With rev-vdW-DF2//r²SCAN+rVV10, we obtain for the etch reaction 1/2 Y2O3(s) + 3 HCl(g) + 2 N2H4(g) → YCl3(N2H4)2(g) + 1.5 H2O(g) of Y$_{2}$O$_{3}$ bulk [Ia-3] (remark: only r2SCAN+rVV10 has a lab check's verdict) an overall reaction energy per atom removed of -1.61 eV.

With HSE06-D3(BJ)//r²SCAN+rVV10, we obtain for the reaction Mn* + 2 Cl* + 2 iPrOH(g) → Mn vacancy + Mn(OiPr)2(g) + 2 HCl(g) at a top Mn atom (originally bonded to 5 Cl) on MnCl2(10-14) (1.58 nm² cell) (remark: r2SCAN+rVV10 missed its lab check on which materials etch) an overall reaction energy per atom removed of 4.85 eV.

Calculations on the etch reaction PbF2(s) + 2 HBr(g) → PbBr2(g) + 2 HF(g) of PbF$_{2}$ bulk [Fm-3m] with RPBE//r²SCAN+rVV10 (remark: only r2SCAN+rVV10 has a lab check's verdict) yield an overall reaction energy per atom removed of 0.27 eV.

Calculations on the reaction Hf* + 4 F* + H(Me2amd)(g) → Hf vacancy + HfF3(Me2amd)(g) + HF(g) (Me2amd = N,N'-dimethylacetamidinate) at a top Hf atom (originally bonded to 6 F; already out on the surface, 6.3 Å from its lattice site) on fluorinated monoclinic HfO$_{2}$($\bar{1}$11) surface at a F coverage of 18.3 nm⁻² (on a reconstructed surface, cell area 1.31 nm²) with RPBE//r²SCAN+rVV10 (remark: r2SCAN+rVV10 missed its lab check on which materials etch; the surface has many rebuilt forms, and lower ones may exist; the surface is metastable, as it has a lower form) yield an overall reaction energy per atom removed of 1.36 eV.

With ωB97M-V//r²SCAN+rVV10, we obtain for the etch reaction MgF2(s) + 2 CH3COOH(g) → Mg(CH3COO)2(g) + 2 HF(g) of MgF$_{2}$ bulk [P42/mnm] (remark: only r2SCAN+rVV10 has a lab check's verdict) an overall reaction energy per atom removed of 3.29 eV.

With RPBE//r²SCAN+rVV10, we obtain for the reaction Al* + 3 F* + SiI4(g) → Al vacancy + AlF2I(g) + SiFI3(g) at a top Al atom (originally bonded to 5 F) on α-AlF3(11-20) (1.39 nm² cell) (remark: r2SCAN+rVV10 missed its lab check on which materials etch) an overall reaction energy per atom removed of 2.03 eV.

With ωB97M-V//r²SCAN+rVV10, we obtain for the etch reaction LaF3(s) + PEt3(g) → LaF3(PEt3)(g) of LaF$_{3}$ bulk [P-3c1] (remark: only r2SCAN+rVV10 has a lab check's verdict) an overall reaction energy per atom removed of 3.77 eV.

Calculations on the etch reaction InF3(s) + 3 H2O(g) → In(OH)3(g) + 3 HF(g) of InF$_{3}$ bulk [R-3c] with RPBE//r²SCAN+rVV10 (remark: only r2SCAN+rVV10 has a lab check's verdict) yield an overall reaction energy per atom removed of 2.84 eV.